Simulation summary

At the sX-LDA level, SbTeO (space group I4/mmm) shows a calculated band-gap energy of 0.00 eV.
At the GGA-PBEsol level, Sr2Cu2Al (space group R-3m) shows a calculated band-gap energy of 0.00 eV.